MACE-MPA-0 (machine-learned potential) gives hexagonal YAuGa (P6_3/mmc, hexagonal) a heat of formation of -0.81 eV/atom.
r2SCAN+D3(BJ) gives gamma-InSe a heat of formation of -0.67 eV/atom. When it is measured, the formation enthalpy is -118 kJ/mol (rhombohedral, 298 K).